Calculated properties

compound, space group, case, theory, remark, result
orthorhombic Sr₃GeSe₄, "Pmn2₁, orthorhombic", "neutral V_Sr defect (site 2 of 2), 32-atom cell", MN15, -, calculated largest energy gap near the Fermi level 2.866 eV; calculated occupied-unoccupied gap 2.866 eV
Cd7ZnTe8, P3m1, "As substituting for Te (site 3 of 8), 1 in 24", HSE06, doubtful, calculated largest energy gap near the Fermi level 1.426 eV
cubic Hf₃TiO₈, "P4̄3m, cubic", -, HSE06, -, calculated largest energy gap near the Fermi level 5.231 eV; calculated occupied-unoccupied gap 5.231 eV
orthorhombic ZnSiN2, Pna21, "Nb substituting for Si, 1 in 8", HSE12, -, calculated largest energy gap near the Fermi level 2.793 eV; calculated occupied-unoccupied gap 2.054 eV; net μ_spin per cell 1 Bohr magnetons; largest local magnetic moment (spin contribution) 0.511 Bohr magnetons
rhombohedral Ca₃Lu₄O₉, "R3, rhombohedral", "S_O defect (site 3 of 3), 11.1% S", PBEsol+D3, -, calculated largest energy gap near the Fermi level 3.339 eV; calculated occupied-unoccupied gap 3.339 eV
orthorhombic SnSi₁₃, "Imm2, orthorhombic", -, SCAN, -, calculated largest energy gap near the Fermi level 0.389 eV; calculated occupied-unoccupied gap 0.389 eV
orthorhombic CsRb₄I₅, "Immm, orthorhombic", "Br_I defect (site 1 of 3), 1 in 15", r²SCAN, -, calculated largest energy gap near the Fermi level 4.419 eV; calculated occupied-unoccupied gap 4.419 eV
monoclinic Lu₂GeSiO₇, "Cm, monoclinic", -, MN15, -, calculated largest energy gap near the Fermi level 7.404 eV; calculated occupied-unoccupied gap 7.404 eV
Ca4O3F2, C2/m, "S substituting for O (6-fold site), 1 in 9", HSE06, -, calculated largest energy gap near the Fermi level 4.868 eV; calculated occupied-unoccupied gap 4.868 eV
orthorhombic KB₂TaO₆, "Pmn2₁, orthorhombic", "neutral V_O defect (site 3 of 4), 40-atom cell", HSE06, -, calculated largest energy gap near the Fermi level 3.336 eV; calculated occupied-unoccupied gap 3.336 eV
W2S3Se, P1, "P substituting for S (site 2 of 3), 1 in 18", HSE06+D3(BJ), -, calculated largest energy gap near the Fermi level 1.002 eV; calculated occupied-unoccupied gap 0.000 eV
monoclinic Be₂HgZn₃Te₆, "Cm, monoclinic", -, HISS, -, calculated largest energy gap near the Fermi level 2.275 eV; calculated occupied-unoccupied gap 2.275 eV